Calculated properties

| Compound | Symmetry | Method | Result |
|---|---|---|---|
| CaMg2In | F-43m | r²SCAN | Im ε_inter at ħω = 0.5 eV 0.00; Im ε_inter at ħω = 0.75 eV 3.5; Im ε_inter at ħω = 1 eV 21; Im ε_inter at ħω = 1.25 eV 39; Im ε_inter at ħω = 1.5 eV 51; Im ε_inter at ħω = 2 eV 26 |
| LaNiZnAl | R3m | r²SCAN | Im ε_inter at ħω = 0.5 eV 67; Im ε_inter at ħω = 0.75 eV 53; Im ε_inter at ħω = 1 eV 42; Im ε_inter at ħω = 1.25 eV 26; Im ε_inter at ħω = 1.5 eV 21; Im ε_inter at ħω = 2 eV 14 |
| AlNi4Sc | F-43m, cubic | r²SCAN | Im ε_inter at ħω = 3 eV 13; Im ε_inter at ħω = 5 eV 9.8 |
| Sn2In3IrCa3 | P-62m, hexagonal | r²SCAN | Im ε_inter at ħω = 3 eV 13; Im ε_inter at ħω = 5 eV 5.7 |
| Y4NiSn8 | Pmm2 | r²SCAN | Im ε_inter at ħω = 0.5 eV 77; Im ε_inter at ħω = 0.75 eV 48; Im ε_inter at ħω = 1 eV 30; Im ε_inter at ħω = 1.25 eV 26; Im ε_inter at ħω = 1.5 eV 24; Im ε_inter at ħω = 2 eV 20 |
| Co3Ni3Se8 | R-3m, rhombohedral | r²SCAN | Im ε_inter at ħω = 0.5 eV 62; Im ε_inter at ħω = 0.75 eV 35; Im ε_inter at ħω = 1 eV 24; Im ε_inter at ħω = 1.25 eV 20; Im ε_inter at ħω = 1.5 eV 22; Im ε_inter at ħω = 2 eV 19 |
| Cd2Cs | Imma, orthorhombic | r²SCAN | Im ε_inter at ħω = 3 eV 8.2; Im ε_inter at ħω = 5 eV 1.7 |
| Mg2CuIn | P63/mmc | r²SCAN | Im ε_inter at ħω = 0.5 eV 17; Im ε_inter at ħω = 0.75 eV 14; Im ε_inter at ħω = 1 eV 20; Im ε_inter at ħω = 1.25 eV 39; Im ε_inter at ħω = 1.5 eV 42; Im ε_inter at ħω = 2 eV 43 |
| In4Pd4Sr3 | Immm, orthorhombic | r²SCAN | Im ε_inter at ħω = 3 eV 11; Im ε_inter at ħω = 5 eV 3.2 |
| Zn2Cu3Si | P6_3/mmc, hexagonal | r²SCAN | Im ε_inter at ħω = 3 eV 14; Im ε_inter at ħω = 5 eV 6.2 |
| CaNi6Sb4 | P-6m2 | r²SCAN | Im ε_inter at ħω = 0.5 eV 87; Im ε_inter at ħω = 0.75 eV 44; Im ε_inter at ħω = 1 eV 29; Im ε_inter at ħω = 1.25 eV 21; Im ε_inter at ħω = 1.5 eV 18; Im ε_inter at ħω = 2 eV 13 |
| Ag2Pd8Y | C2/m, monoclinic | r²SCAN | Im ε_inter at ħω = 0.5 eV 57; Im ε_inter at ħω = 0.75 eV 47; Im ε_inter at ħω = 1 eV 37; Im ε_inter at ħω = 1.25 eV 34; Im ε_inter at ħω = 1.5 eV 28; Im ε_inter at ħω = 2 eV 22 |